Simulation summary

crystal	case	method	remark	result
low-density amorphous InGaZnO4 (4.75 g/cm³)	Zn atom (neighbours O at 1.83, 1.90 and 2.06 Å; nearest metal In at 2.86 Å), melt-quench model no. 6, without defects	r2SCAN	not checked against measurements; a learned potential made the glass	Zn 1s BE shift (initial state only) vs. mean Zn BE of the defect-free film 0.58 eV
a-In–Ga–Zn–O with cation ratio In:Ga:Zn = 1:3:6	Zn atom (bonded to 4 O; to 5 O without the defect; 2.01 Å from the defect) at an O vacancy (charge +2; the missing O was bonded to 1 Ga and 3 Zn; nearest metals Zn at 2.0 Å, Zn at 2.5 Å, Zn at 2.7 Å, Ga at 2.8 Å and Ga at 3.1 Å)	r2SCAN	not checked against measurements; a learned potential made the glass; includes a lasting rearrangement of the glass; without the cell's charged background, about 0.2 eV higher per unit of positive charge; with the core hole its sign may differ	Zn 1s BE shift (initial state only) vs. mean Zn BE of the defect-free film 0.49 eV; defect-induced initial-state shift in the Zn 1s binding energy of the same atom -0.03 eV
amorphous In-Ga-Zn oxide (In:Ga:Zn = 1:1:4)	Zn atom (bonded to 4 O; 3.80 Å from the defect) at an O vacancy holding two H (charge 0; as two H on metals; the missing O was bonded to 2 Ga and 1 Zn; nearest metals Zn at 1.9 Å, Ga at 1.9 Å, Ga at 2.1 Å, Ga at 3.0 Å and Ga at 3.1 Å)	r2SCAN	not checked against measurements; a learned potential made the glass; includes a lasting rearrangement of the glass; with the core hole its sign may differ	Zn 1s BE shift (initial state only) vs. mean Zn BE of the defect-free film -0.15 eV; defect-induced initial-state shift in the Zn 1s binding energy of the same atom -0.08 eV
amorphous In-Zn oxide (In:Zn = 1:5)	Zn atom (bonded to 4 O; 2.20 Å from the defect) at an O vacancy holding one H (charge +1; as H on metal; the missing O was bonded to 1 In and 4 Zn; nearest metals Zn at 1.8 Å, Zn at 2.2 Å, In at 2.2 Å, Zn at 2.6 Å and Zn at 2.7 Å)	r2SCAN	not checked against measurements; a learned potential made the glass; without the cell's charged background, about 0.2 eV higher per unit of positive charge; with the core hole its sign may differ	Zn 1s BE shift (initial state only) vs. mean Zn BE of the defect-free film -0.07 eV; defect-induced initial-state shift in the Zn 1s binding energy of the same atom -0.11 eV
a-In-Zn-O (cation ratio In:Zn = 1:1)	Zn atom (bonded to 4 O; 3.42 Å from the defect) at interstitial H (charge +1; as a hydroxyl; nearest metals Zn at 2.5 Å, Zn at 2.5 Å, In at 2.8 Å, In at 2.9 Å and In at 3.1 Å)	r2SCAN	not checked against measurements; a learned potential made the glass; without the cell's charged background, about 0.2 eV higher per unit of positive charge; with the core hole its sign may differ	Zn 1s BE shift (initial state only) vs. mean Zn BE of the defect-free film -0.07 eV; defect-induced initial-state shift in the Zn 1s binding energy of the same atom 0.12 eV
a-In–Ga–Zn–O with cation ratio In:Ga:Zn = 4:2:3	Zn atom (bonded to 5 O; 3.41 Å from the defect) at an O vacancy (charge 0; the missing O was bonded to 2 In and 1 Ga; nearest metals Ga at 1.4 Å, In at 1.8 Å, In at 2.3 Å, Zn at 2.7 Å and Zn at 3.4 Å)	r2SCAN	not checked against measurements; a learned potential made the glass; with the core hole its sign may differ	Zn 1s BE shift (initial state only) vs. mean Zn BE of the defect-free film -0.17 eV; defect-induced initial-state shift in the Zn 1s binding energy of the same atom -0.09 eV
amorphous In-Zn oxide (In:Zn = 1:3)	Zn atom (bonded to 4 O; 2.99 Å from the defect) at an O vacancy holding two H (charge +2; as one H on metal and a hydroxyl; the missing O was bonded to 1 In and 3 Zn; nearest metals Zn at 1.9 Å, Zn at 1.9 Å, In at 2.4 Å, Zn at 2.5 Å and Zn at 3.0 Å)	r2SCAN	not checked against measurements; a learned potential made the glass; without the cell's charged background, about 0.2 eV higher per unit of positive charge; with the core hole its sign may differ	Zn 1s BE shift (initial state only) vs. mean Zn BE of the defect-free film 0.01 eV; defect-induced initial-state shift in the Zn 1s binding energy of the same atom 0.02 eV
amorphous In-Zn oxide (In:Zn = 1:2)	Zn atom (neighbours O at 1.91, 1.94 and 1.95 Å; H at 1.70 Å; nearest metal In at 2.87 Å; 1.7 Å from the defect) at an O vacancy holding one H (charge -1; as H on metal; the missing O was bonded to 2 In and 2 Zn; nearest metals Zn at 1.9 Å, Zn at 2.0 Å, In at 2.2 Å, In at 2.4 Å and Zn at 3.3 Å)	r2SCAN	not checked against measurements; a learned potential made the glass; it may ionize in a larger cell; metals trap two of the electrons, and in HSE06 such forms are almost never as stable as charge +1; without the cell's charged background, about 0.2 eV higher per unit of positive charge; with the core hole its sign may differ	Zn 1s BE shift (initial state only) vs. mean Zn BE of the defect-free film 0.49 eV; defect-induced initial-state shift in the Zn 1s binding energy of the same atom 0.53 eV